According to HSE12s, the (10-10) surface plane of Sn6PdBa2 (space group P-3m1) (17.8 Å thick film) has a work function of 2.99 eV.